DFT results

Task: estimate the r²SCAN result for Sc2AlN3 in Immm (remark: without LO-TO splitting).
Answer: maximum zone-center phonon frequency (no LO-TO splitting) 639 cm-1

Q: What does HSE give for Cs3Rb3Au4I2 in C2/m?
A: The mean separation ⟨d⟩ between cesium and its 6 closest neighbors is 3.758 Å and the mean separation ⟨d⟩ between rubidium and its 6 closest neighbors is 3.675 Å.